Simulation summary

Task: estimate the GGA-PBEsol result for ordered Ca₀.₅Sr₀.₅ZrO₃ (P4/mmm, No. 123) (P = 15 GPa).
Answer: lattice constant a 4.013 Å, lattice constant c 8.025 Å, density 5.219 g/cm³, mean distance to the nearest neighbour 2.167 Å, shortest distance from O to its first shell of neighbours 1.991 Å and longest distance from O to its first shell of neighbours 2.021 Å

Q: What does rev-vdW-DF2 give for Pb1 S2 Zn1 (P4mm, No. 99) (P = 4 GPa)?
A: The lattice constant a is 4.781 Å, the lattice constant c is 3.674 Å, the density is 6.657 g/cm³, the mean distance to the nearest neighbour is 2.547 Å, the shortest distance from Pb to its first shell of neighbours is 3.015 Å and the longest distance from Pb to its first shell of neighbours is 3.015 Å.

Task: estimate the GGA-PBEsol result for O8 Ti2 V1 W1 (C222, No. 21) (+3.6% uniaxial strain parallel to [010]).
Answer: lattice constant a 5.424 Å, lattice constant b 9.451 Å, lattice constant c 5.424 Å, density 5.476 g/cm³, mean distance to the nearest neighbour 1.923 Å and shortest distance from V to its first shell of neighbours 1.968 Å

Q: What does GGA-PBE give for TaMoCN (P3m1)?
A: The lattice constant a is 2.934 Å, the lattice constant c is 5.784 Å, the density is 11.66 g/cm³, the mean distance to the nearest neighbour is 2.199 Å, the shortest distance from N to its first shell of neighbours is 2.216 Å and the longest distance from N to its first shell of neighbours is 2.255 Å.

Q: What does GGA-PBEsol give for Al2 C1 N1 Zr4 (P-3m1, No. 164) (-1.5% uniaxial strain parallel to [11-20])?
A: The lattice constant a is 3.256 Å, the lattice constant c is 14.43 Å, the density is 5.627 g/cm³, the mean distance to the nearest neighbour is 2.434 Å, the shortest distance from Al to its first shell of neighbours is 2.983 Å and the longest distance from Al to its first shell of neighbours is 3.256 Å.

Q: What does GGA-PBEsol give for Ge1 N4 Si2 (P2₁/m, No. 11) (+1.6% uniaxial strain parallel to [010])?
A: The lattice constant a is 7.715 Å, the lattice constant b is 3.012 Å, the lattice constant c is 7.746 Å, the density is 3.921 g/cm³, the mean distance to the nearest neighbour is 1.752 Å and the shortest distance from N to its first shell of neighbours is 1.731 Å.

Q: What does PBE+U give for Ca3CrNiO6 (C2/c)?
A: The lattice constant a is 8.948 Å, the lattice constant b is 9.183 Å, the lattice constant c is 6.264 Å and the β of the conventional cell is 93.80 °.

Task: estimate the GGA-PBEsol result for Mg1 O8 Ti4 (R-3m, No. 166) (biaxially strained by +1% in the (0001) plane).
Answer: lattice constant a 6.014 Å, lattice constant c 13.97 Å, density 3.912 g/cm³, mean distance to the nearest neighbour 2.003 Å, shortest distance from Mg to its first shell of neighbours 2.153 Å and longest distance from Mg to its first shell of neighbours 2.153 Å